Calculated properties

formula	symmetry	system	theory	remark	result
one extra H2O molecule (intact or dissociated into two OH groups) in low-density a-InGaZnO4 (5.53 g/cm³)	-	at a site beside a void where it rests at charge 0 as two hydroxyls, with O bonded to Ga at 1.97 Å, In at 2.15 Å, and O bonded to Ga at 1.93 Å, In at 2.16 Å	r²SCAN	a learned potential made the glass; not checked against measurements, and a related check on crystals missed; one site in one model	energy as two hydroxyls less that as the whole molecule -0.12 eV
substitutional nitrogen impurity (N_O) in amorphous In-Ga-Zn-O of composition In:Ga:Zn = 3:1:2	-	at an O position whose bonds to In were 2.10, 2.18, 2.21 and 2.27 Å long before the defect was created	DD-PBE0	a learned potential made the glass; not checked against measurements, and a related check on crystals missed; a single hole may be bound too weakly; one site in one model; includes a lasting rearrangement of the glass	transition level below conduction band (+1/0) 0.86 eV; transition level above valence band (+1/0) 2.16 eV
Ag	Fm-3m	migration of the H interstitial, without tunneling correction	PBEsol + harmonic transition-state theory on rescaled r2SCAN geometries and vibrations	the same calculation in r2SCAN missed its lab check on activation energies	log10 of the diffusivity in m²/s (100 °C) -10.7; log10 of the diffusivity in m²/s (400 °C) -8.8; log10 of the diffusivity in m²/s (800 °C) -8.0; activation energy of diffusion (Arrhenius slope at 400 °C) 0.29 eV; log10 of the diffusion prefactor D0 in m²/s (400 °C) -6.6
otherwise H-terminated Ge(110)	-	reaction Sb(CH3)3(g) → Sb(CH3)2* + CH3* (dissociative adsorption) at two bonded surface atoms (bare Ge and bare Ge), 1.36 nm² surface cell	r2SCAN+rVV10	this method missed its lab check on barriers; a higher saddle may lie on the way	activation barrier (from the adsorbed state) 1.59 eV; transition-state energy (relative to the separated reactants) 0.38 eV; reverse barrier 2.56 eV
C replacing B next to a vacant N site in a free-standing h-BN monolayer	-	-	rev-vdW-DF2	not checked against measurements	binding energy (positive if they attract) (between neutral defects) 2.08 eV
anatase TiO2 supercell of 8 formula units with 1 La and 1 V substituting for Ti	-	most stable of the configurations tested, unstressed, monoclinic Cm	r2SCAN+rVV10	not checked against measurements; functionals give different space groups	mean bond length of Ti 1.933 Å; shortest bond of Ti 1.749 Å; effective coordination number of Ti 5.6; largest displacement of Ti from its ideal site 0.50 Å; mean bond length of La 2.362 Å; shortest bond of La 2.296 Å
hexafluorobutadiene adsorbed on amorphous Si3N4 with 4.3 NH2 and 4.3 NH per nm²	-	adsorbed as the whole molecule, 0.86 per square nanometre	r2SCAN+rVV10	not checked against measurements; one small patch, and a learned potential made the glass; the surface is metastable, as it has a lower form; at best metastable, as a reacted form is lower in r2SCAN+rVV10	adsorption energy (negative if bound) -0.58 eV
bare CoSi2(111), ending in a Si-Co-Si trilayer	-	Si atom (in C6H16NSi; bonded to 2 H and N, and to Co and Si of the surface) of reacted SiH3(NiPr2) (split into C6H16NSi (on Co and Si) and H (on Co and Si)), coverage 0.91 per nm²	r2SCAN ΔSCF on r2SCAN+rVV10 geometries	its lab check passed, but had no case like this; other products may be lower	core-level Si 2p3/2 binding energy (from the Fermi level, calibrated to one measured line) 99.83 eV; core-level Si 2p3/2 binding-energy shift (relative to the substrate's own line) 0.44 eV; initial-state part of the Si 2p3/2 shift (relative to the substrate's own line) -0.27 eV; final-state (screening) part of the Si 2p3/2 shift (relative to the substrate's own line) 0.71 eV
clean (0001) surface of ruthenium in comparison with amorphous Al2O3 bearing 7.2 OH per square nanometer	-	initial uptake of RuO4 with no inhibitor, partial pressure of the precursor: 10 Pa	transition-state theory on r2SCAN+rVV10 (no better than guessing on published processes)	this method missed its lab check on sticking probabilities; first steps on ideal surfaces, not a film's selectivity; one patch of a glass that a learned potential made; the limits are for a further step that takes 1 s or no time; the slab has a lower form; this approach missed its lab check on selectivity; uptake on Ru(0001) may be too high	lower limit of log10 of the uptake rate on Ru(0001) over that on Al2O3 (150 °C) 8.5; lower limit of log10 of the uptake rate on Ru(0001) over that on Al2O3 (250 °C) 7.7; lower limit of log10 of the uptake rate on Ru(0001) over that on Al2O3 (350 °C) 7.1; upper limit of log10 of the uptake rate on Ru(0001) over that on Al2O3 (150 °C) 14.5; upper limit of log10 of the uptake rate on Ru(0001) over that on Al2O3 (250 °C) 15.1; upper limit of log10 of the uptake rate on Ru(0001) over that on Al2O3 (350 °C) 15.5
Me-amd adsorbed on Ni/Si-terminated NiSi(111)	-	Me-amd: N,N'-dimethylacetamidinate	rev-vdW-DF2	this method missed its lab check	formation energy (against CH4(g), NH3(g) and H2(g)) 2.38 eV
Si-face 4H-SiC(0001) with 1 ML of H in on-top sites	-	O atom (in HO2; bonded to H and O) of reacted O3 (split into OH (with H from the slab, on Si) and HO2 (with H from the slab, on Si)), surface coverage 1.02 nm⁻²	HSE06 ΔSCF on r2SCAN+rVV10 geometries	not checked against measurements; other products may be lower; less sure, as electrons probably drifted into a level that the hole pulls down	core-level O 1s binding-energy shift (relative to O bonded to O in gaseous O3) -2.94 eV
hexagonal 4H-LaInO3	-	at zero stress	r2SCAN+rVV10	not checked against measurements; the 4H hexagonal cell is probably only metastable; the 4H hexagonal cell's phonons weren't tested	energy relative to the perovskite phase 601.7 meV per formula unit
hydroxylated (-111) surface of monoclinic ZrO2, with 4.5 bridging OH groups per nm²	-	reaction O-H* + MoCl5 → O-MoCl4* + HCl at a full inhibitor layer of acetylacetone (enol) (bound by Hacac + OH* → C5H7O2* + H2O; 3.0 per nm²), 1.33 nm² surface unit cell, gas-phase pressure of 10 Pa	transition-state theory on r2SCAN+rVV10	not checked against measurements; an unconfirmed saddle; with estimated vibrations	log10 of the reaction probability per collision (400 °C) -13.9
Al3Ir	P6_3/mmc	jump of one matrix aluminum atom into an adjacent vacant aluminum site, diffusion step of 2.64 Å between crystallographically equivalent Al sites, Wyckoff position 4f, displacement 0, 0, 0.34 in lattice coordinates	PBEsol + a wind-force scattering model	the same calculation in r2SCAN missed its lab check; the lattice has imaginary phonons in one or more functionals; the scattering model may not suit this case; its sign is often wrong in transition metals	electron-wind coefficient K, the wind's effective charge times the resistivity (negative if pushed along the electron flow) (current along the jump) -179 μΩ cm
AlMe3 adsorbed on hydroxylated β-Ga2O3(010), with 5.8 terminal OH and 5.8 bridging OH per nm²	-	coverage 0.73 per nm², reacted: split into AlC2H6 (on O) and CH3 (on Ga), 1 Al-C bond opened	rev-vdW-DF2//r2SCAN+rVV10	not checked against measurements; counts from the monomer, though the vapour can be largely dimers; other products may be lower	reactive adsorption energy from the gas (negative if exothermic) -2.27 eV
a-SiO2 with an OH site density of 4.1 sites/nm²	-	reaction O-H* + SiMe3Cl → O-SiMe3* + HCl (SiMe3Cl = chlorotrimethylsilane), 1.45 nm² surface unit cell, gas-phase pressure of 10 Pa	transition-state theory on r2SCAN+rVV10	not checked against measurements; one patch of a glass that a learned potential made; the slab has a lower form	Arrhenius activation energy of desorption of the gaseous product (250 °C) 0.30 eV; log10 of the prefactor of desorption of the gaseous product in s⁻¹ (250 °C) 15.3; log10 of the rate constant of desorption of the gaseous product in s⁻¹ (250 °C) 12.4